Simulation summary

## hexagonal lanthanum oxide [P$\bar{3}$m1], complex of substitutional silicon on the lanthanum site and substitutional nitrogen on the oxygen site, charge +3, spin 1/2, on the O site with 4 La at a mean 2.39 Å, about C1 symmetry, nucleus: O with 1 Si at 1.64 Å and 3 La at 2.43 to 2.59 Å, 2.75 Å from the atom with the most spin
r2SCAN on HSE06 geometries results
¹⁷O nuclear quadrupole coupling e²Qq/h: -2.10 MHz
spin-up minus spin-down electron count in the atom's Voronoi cell: 0.017 electrons

## HfZrO4 [Pc], Si on Hf's site next to interstitial O, polar orthorhombic phase, Hf and Zr in alternate (001) planes, charge +1, spin 1/2, about C1 symmetry, nucleus: O with 1 Si at 1.88 Å, 1 Hf at 2.09 Å and 1 Zr at 2.19 Å, 2.43 Å from the atom with the most spin
r2SCAN on HSE06 geometries results
remark: this charge is never the stable one
¹⁷O nuclear quadrupole coupling e²Qq/h: -3.29 MHz
spin-up minus spin-down electron count in the atom's Voronoi cell: 0.038 electrons

## monoclinic zirconia, substitutional scandium on the zirconium site, charge 0, spin 1/2, about C1 symmetry, nucleus: O with 2 Zr at 2.02 to 2.05 Å and 1 Sc at 2.15 Å, 2.74 Å from the atom with the most spin
r2SCAN on HSE06 geometries results
remark: a lower, rearranged state exists
¹⁷O nuclear quadrupole coupling e²Qq/h: 0.98 MHz
spin-up minus spin-down electron count in the atom's Voronoi cell: 0.047 electrons

## alpha-Al2O3 [R-3c], C on O's site next to C on O's site, charge -1, spin 1/2, about C1 symmetry, nucleus: O with 4 Al at 1.83 to 2.10 Å, 3.56 Å from the atom with the most spin
HSE06 results
remark: the sign means little, as η is near 1
¹⁷O nuclear quadrupole coupling e²Qq/h: -1.95 MHz
asymmetry of the EFG tensor: 0.95

## rutile titanium dioxide, complex of substitutional magnesium on the titanium site and substitutional magnesium on the titanium site, charge -1, spin 1/2, about C1 symmetry, nucleus: O with 1 O at 1.32 Å, 1 Mg at 2.07 Å and 1 Ti at 2.16 Å, with the most spin
DD-PBE0 on HSE06 geometries results
remark: this charge is never the stable one; the sign means little, as η is near 1
¹⁷O nuclear quadrupole coupling e²Qq/h: -14.0 MHz

## rutile tin dioxide [P4$_{2}$/mnm], substitutional vanadium on the tin site, charge 0, spin 1/2, about D2h symmetry, nucleus: O with 3 Sn at 2.05 to 2.07 Å, 3.8 Å from the atom with the most spin, mean of 4 alike
r2SCAN on HSE06 geometries results
¹⁷O nuclear quadrupole coupling e²Qq/h: 6.33 MHz
spin-up minus spin-down electron count in the atom's Voronoi cell: 0.003 electrons

## hafnium oxide (HfO$_{2}$) [Pca2$_{1}$], complex of a hydrogen interstitial and substitutional silicon on the hafnium site, charge 0, spin 1/2, about C1 symmetry, nucleus: O with 1 Si at 1.64 Å and 2 Hf at 2.19 to 2.21 Å, 1.64 Å from the atom with the most spin
r2SCAN on HSE06 geometries results
remark: this charge is never the stable one; the electron may be partly the host's own; the sign means little, as η is near 1
¹⁷O nuclear quadrupole coupling e²Qq/h: -2.83 MHz

## alpha-quartz silica, complex of a copper interstitial and substitutional carbon on the oxygen site, charge +2, spin 1/2, about C1 symmetry, nucleus: O with 2 Si at 1.69 to 1.70 Å and 1 Cu at 1.89 Å, 3.24 Å from the atom with the most spin
r2SCAN on HSE06 geometries results
remark: may be spin-contaminated
¹⁷O nuclear quadrupole coupling e²Qq/h: 5.62 MHz
spin-up minus spin-down electron count in the atom's Voronoi cell: -0.012 electrons

## zircon-type hafnium silicate, substitutional copper on the hafnium site, charge -1, spin 1, about C2v symmetry, nucleus: O with 1 Si at 1.62 Å, 1 Cu at 2.18 Å and 1 Hf at 2.19 Å, 2.18 Å from the atom with the most spin, mean of 2 alike
r2SCAN on HSE06 geometries results
¹⁷O nuclear quadrupole coupling e²Qq/h: 3.63 MHz
spin-up minus spin-down electron count in the atom's Voronoi cell: 0.072 electrons

## cubic yttrium oxide, substitutional iron on the yttrium site, charge 0, spin 5/2, on the Y site with 6 O at a mean 2.28 Å, about S6 symmetry, nucleus: O with 1 Fe at 2.13 Å and 3 Y at 2.27 to 2.32 Å, 2.13 Å from the atom with the most spin, mean of 6 alike
r2SCAN on HSE06 geometries results
¹⁷O nuclear quadrupole coupling e²Qq/h: -2.34 MHz
spin-up minus spin-down electron count in the atom's Voronoi cell: 0.120 electrons

## rock-salt magnesium oxide, substitutional lithium on the magnesium site, charge +1, spin 1, about Cs symmetry, nucleus: O with 5 Mg at 2.07 to 2.15 Å and 1 Li at 2.15 Å, 2.94 Å from the atom with the most spin
r2SCAN on HSE06 geometries results
remark: HSE06, which gave the structure, may spread the hole too far
¹⁷O nuclear quadrupole coupling e²Qq/h: -2.30 MHz
spin-up minus spin-down electron count in the atom's Voronoi cell: 0.169 electrons

## quartz-type germanium dioxide, complex of an oxygen monovacancy and substitutional aluminum on the germanium site, charge 0, spin 1/2, about C1 symmetry, nucleus: O with 2 Ge at 1.74 Å, 4.43 Å from the atom with the most spin
r2SCAN on HSE06 geometries results
¹⁷O nuclear quadrupole coupling e²Qq/h: -7.39 MHz
spin-up minus spin-down electron count in the atom's Voronoi cell: 0.007 electrons

## zirconium silicate (ZrSiO$_{4}$) [I4$_{1}$/amd], complex of a hydrogen interstitial and substitutional lanthanum on the zirconium site, charge +1, spin 1/2, about C1 symmetry, nucleus: O with 1 Si at 1.67 Å and 2 Zr at 2.24 to 2.29 Å, 2.4 Å from the atom with the most spin
r2SCAN on HSE06 geometries results
remark: this charge is never the stable one
¹⁷O nuclear quadrupole coupling e²Qq/h: -3.51 MHz
spin-up minus spin-down electron count in the atom's Voronoi cell: 0.313 electrons

## beta-gallium oxide, substitutional manganese on the gallium site, charge -1, spin 5/2, on the Ga site with 6 O at a mean 2.00 Å, about Cs symmetry, nucleus: O with 2 Ga at 1.80 Å and 1 Mn at 2.06 Å, 2.06 Å from the atom with the most spin
r2SCAN on HSE06 geometries results
¹⁷O nuclear quadrupole coupling e²Qq/h: 5.64 MHz
spin-up minus spin-down electron count in the atom's Voronoi cell: 0.061 electrons

## wurtzite ZnO [P63mc], In on Zn's site next to N on O's site, charge +1, spin 1/2, about C1 symmetry, nucleus: O with 4 Zn at 1.96 to 2.05 Å, 3.19 Å from the atom with the most spin
r2SCAN on HSE06 geometries results
¹⁷O nuclear quadrupole coupling e²Qq/h: -0.82 MHz
spin-up minus spin-down electron count in the atom's Voronoi cell: 0.049 electrons

## IGZO (InGaZnO$_{4}$) [P2/m], substitutional gold on the gallium site, Ga and Zn ordered in rows, charge -1, spin 1/2, about Cs symmetry, nucleus: O with 1 Ga at 1.82 Å, 2 Zn at 1.92 to 2.12 Å and 1 Au at 2.26 Å, 2.26 Å from the atom with the most spin, mean of 2 alike
r2SCAN on HSE06 geometries results
¹⁷O nuclear quadrupole coupling e²Qq/h: 3.20 MHz
spin-up minus spin-down electron count in the atom's Voronoi cell: 0.104 electrons

## bixbyite indium oxide, complex of substitutional nitrogen on the oxygen site and substitutional aluminum on the indium site, charge 0, spin 1/2, on the In site with 6 O at a mean 2.18 Å, about C1 symmetry, nucleus: O with 4 In at 2.16 to 2.21 Å, 2.86 Å from the atom with the most spin
r2SCAN on HSE06 geometries results
¹⁷O nuclear quadrupole coupling e²Qq/h: 0.92 MHz
spin-up minus spin-down electron count in the atom's Voronoi cell: 0.038 electrons